Calculated properties

Compound & Symmetry & System & Theory & Work function φ [eV] \\
\hline
Sc2Mg3Si3 & P63/mcm, hexagonal & (10-12) surface plane & r²SCAN & 4.1 \\
Pd5B2 & C2/c, monoclinic & (311) surface plane & r²SCAN & 4.8 \\